- In2Al3P5 (Imm2), (100) surface, 8.0 Å film: DFT-r2SCAN ionization energy 5.84 eV
- CsO3Cl (1 0 0) (Pmn21), 13.1 Å thick film: DFT-PBE ionization energy 6.29 eV
- ZnS, film with its surfaces parallel to the (10-10) planes, slab thickness of about 10 Å: DFT-HSE06 ionization energy 6.64 eV
- Si2CGe (1 0 0) (Pmn21), 6.8 Å thick film: DFT (LDA) ionization energy 4.94 eV
- MgCl2 (Pmma), two-dimensional crystal, 2L: DFT (LDA) ionization energy 7.87 eV
- ordered Ga0.6Al0.4Sb (1 0 0) (I-4m2), 6.6 Å thick film: DFT-PBE ionization energy 4.71 eV
- CuPt-ordered In0.5Ga0.5P (11-20), 7.9 Å thick film: DFT (LDA) ionization energy 5.24 eV
- Sb2S3 (Pnma), sheet, 2 layers: HSE06@PBE (remark: doubtful: the step to a band edge, which was taken from another method's bands, may not hold here) ionization energy 5.73 eV
- GeSi2 (11-20) (P3m1), d_slab = 7.8 Å, hydrogen termination: DFT (LDA) ionization energy 4.73 eV
- AlBN2, (11-20) film, about 7 Å thick ({110} on the underlying cubic axes), with Sc for the outermost Al: optB88-vdW ionization energy 3.40 eV
- PbSn2SSe2 (10-10) (P-3m1), 7.3 Å thick film: DFT-HSE06 ionization energy 5.20 eV
- HfO2, (100) film, about 10 Å thick, with S for the outermost O: HSE06@PBE ionization energy 7.24 eV
- Pb2SnSe3 (1 0 0) (I4/mmm), 4.3 Å thick film: DFT-HSE06 ionization energy 5.10 eV
- ordered HfS1.5Se0.5 (Cm), two-dimensional crystal, 2L: r²SCAN+rVV10 ionization energy 6.24 eV
- InGaAlP3 (Cm), (010) surface, 5.9 Å film: DFT (LDA) ionization energy 5.68 eV
- TaAs (1 0 0) (I41md), 3.5 Å thick film: DFT-PBE ionization energy 4.90 eV
- 3R-MoSe2, two-dimensional crystal, 2L: r²SCAN+rVV10 ionization energy 5.33 eV
- Mg4S2SeTe (11-20) (P3m1), 6.3 Å thick film: DFT-HSE06 ionization energy 6.28 eV
- monoclinic InSe (C2/m), sheet, 2 layers: PBE+D3(BJ) ionization energy 5.46 eV
- Zn5SeTe4 (I-4), (100) surface, 4.7 Å film: DFT-PBE ionization energy 5.46 eV
- ZrSSe (P-3m1), two-dimensional crystal, 1-layer-thick film: rev-vdW-DF2 ionization energy 5.98 eV
- NaCl-type BaS (1 1 0), 20.2 Å thick film: PBE+D3(BJ) ionization energy 3.82 eV; vs measured: BaS (cubic, Fm-3m): ionisation energy 4.9 eV (298 K, photoelectric threshold)
- ordered Mg0.5Cd0.5I2 (C2/m), two-dimensional crystal, 2L: r²SCAN+D4 ionization energy 6.62 eV
- ferroelectric LiTaO3 (11-20), 10.3 Å thick film: HSE06@PBE ionization energy 8.01 eV